Calculations on a Sn atom occupying a Ta lattice site in TiTaSi4 in C2, #5 (1 in 5) with DFT-PBEsol yield a substitutional energy of 4.31 eV. With DFT-r2SCAN, we obtain for a Ge atom occupying a Ga lattice site (site 5 of 5) in GaVC2 in P1, #1 (1 in 10) (remark: doubtful: it includes the strain energy of another functional's geometry) a substitutional energy of -0.22 eV. Calculations on an In atom occupying a Zn lattice site (next to 5 Pt and 1 Zn) in Pt3Zn3Ge2 in Pm, #6 (1 in 12) with DFT-PBE (remark: doubtful: it includes the strain energy of another functional's geometry) yield a substitutional energy of 0.14 eV. Calculations on Ag substituting for Sn in SnGe2O6 in C2 (1 in 4) with r2SCAN+D3(BJ)-ATM yield a substitutional energy of 7.86 eV. Calculations on a W atom occupying a Cr lattice site in orthorhombic chromium monoboride (1 in 12) with revTPSS (remark: doubtful: it includes the strain energy of another functional's geometry) yield a substitutional energy of 0.49 eV. Calculations on a Li atom occupying a Na lattice site in villiaumite (sodium fluoride) (1 in 16) with PBEsol+D3(BJ) yield a substitutional energy of -0.13 eV. Calculations on a Cd atom occupying an Al lattice site (next to 4 Cu and 4 Ir) in IrCoCuAl3 in P4mm, #99 (1 in 12) with DFT-r2SCAN yield a substitutional energy of 1.73 eV. Calculations on a Ga atom occupying a Zn lattice site in ordered Mg0.75Zn0.25O in Cmmm, #65 (1 in 4) with DFT-PBE yield a substitutional energy of 1.44 eV. With PBE+D3(BJ), we obtain for an I atom occupying a S lattice site in CdI2-type hafnium(IV) sulfide (under -3% of biaxial strain in the (0001) plane, 1 in 18) a substitutional energy of 0.89 eV. Calculations on a Sb atom occupying a Si lattice site in ordered Si0.75Ge0.25O2 in R-3, #148 (1 in 6) with DFT-PBE (remark: doubtful: it includes the strain energy of another functional's geometry) yield a substitutional energy of 5.43 eV. With DFT-PBE, we obtain for O substituting for N (site 2 of 2) in Hf5C2N3 in C2/m (1 in 9) a substitutional energy of -1.57 eV. With DFT-PBEsol, we obtain for Al substituting for Si in Ti3C2Si in P63/mmc (1 in 8) a substitutional energy of 0.52 eV. With DFT-PBEsol, we obtain for Zn substituting for Ga (next to 4 As) in InGaPAs in P3m1 (1 in 9) (remark: doubtful) a substitutional energy of 0.67 eV. With PBE+D3(BJ), we obtain for an As atom occupying a Se lattice site (next to 3 Nb) in NbWSe2Te2 in P3m1, #156 (1 in 8) a substitutional energy of 1.42 eV. Calculations on a Mg atom occupying a Cu lattice site in 3R-copper indium oxide (1 in 7) with DFT-PBE yield a substitutional energy of -1.97 eV. Calculations on a Cu atom occupying a Pd lattice site in PdTe2 (palladium ditelluride) in Pa-3, #205 (1 in 8) with DFT-PBEsol yield a substitutional energy of 0.95 eV. Calculations on an As atom occupying a Se lattice site in ordered MgTe0.25Se0.75 in P-43m, #215 (1 in 12) with MACE-MPA-0 (machine-learned potential) yield a substitutional energy of 1.85 eV. With PET-OMAD-S (machine-learned potential), we obtain for Cl substituting for S in a sheet of TaS2 (1 in 24) a substitutional energy of -0.36 eV. With r2SCAN+D3(BJ)-ATM, we obtain for Al substituting for Si in TiMoSi in Ima2 (1 in 8) (remark: doubtful: it includes the strain energy of another functional's geometry) a substitutional energy of 1.33 eV. Calculations on Sn substituting for Sb (site 1 of 2) in Ge3Sb2Se6 in Cm (1 in 6) with r2SCAN+rVV10 yield a substitutional energy of -0.80 eV. Calculations on an As atom occupying an O lattice site (site 4 of 4) in ordered Ba0.5Sr0.5TiO3 in Pm, #6 (1 in 18) with MACE-MPA-0 (machine-learned potential) yield a substitutional energy of 7.66 eV. Calculations on S substituting for N (site 1 of 8) in SiGe5N8 in Pm (1 in 16) with MACE-MPA-0+D3(BJ) (machine-learned potential) yield a substitutional energy of 1.73 eV. Calculations on a Mn atom occupying a Ti lattice site in rock-salt titanium(IV) carbide in Fm-3m, #225 (1 in 16) with PET-OMat-S (machine-learned potential) yield a substitutional energy of 2.47 eV. Calculations on a Ta atom occupying a Hf lattice site in Al4Hf2C5 in C2/m, #12 (1 in 6) with DFT-PBEsol (remark: doubtful: it includes the strain energy of another functional's geometry) yield a substitutional energy of 0.69 eV. Calculations on an As atom occupying a Se lattice site in ordered Zr0.5Hf0.5S1.5Se0.5 in P3m1, #156 (1 in 4) with PET-MAD-S 1.6+D3(BJ) (machine-learned potential) yield a substitutional energy of 2.17 eV. Calculations on an O atom occupying a N lattice site in layered hexagonal scandium(III) nitride (1 in 16) with DFT (LDA) (remark: doubtful: it includes the strain energy of another functional's geometry) yield a substitutional energy of -2.76 eV. With PET-OMat-S (machine-learned potential), we obtain for Al substituting for Si (site 2 of 6) in SnGeSi3 in R3m (1 in 18) a substitutional energy of 0.13 eV. Calculations on a Si atom occupying an As lattice site (next to 4 In) in In5AlP4As2 in P3m1, #156 (1 in 8) with DFT-r2SCAN (remark: doubtful) yield a substitutional energy of 1.70 eV. Calculations on a Sn atom occupying a Ga lattice site (site 2 of 2) in ordered In0.25Ga0.5Al0.25As in P1, #1 (1 in 8) with DFT-PBEsol (remark: doubtful: it includes the strain energy of another functional's geometry) yield a substitutional energy of 1.22 eV. Calculations on As substituting for P in GaInP2 in C2/m (1 in 18) with DFT-r2SCAN (remark: doubtful: it includes the strain energy of another functional's geometry) yield a substitutional energy of -0.05 eV. Calculations on an I atom occupying a S lattice site in CuBS2 in I-42d, #122 (1 in 16) with DFT-PBE yield a substitutional energy of 3.22 eV. With DFT-r2SCAN, we obtain for a Mo atom occupying a Ta lattice site in ordered LiTa0.5Nb0.5O3 in R3, #146 (1 in 4) (remark: doubtful) a substitutional energy of 4.23 eV.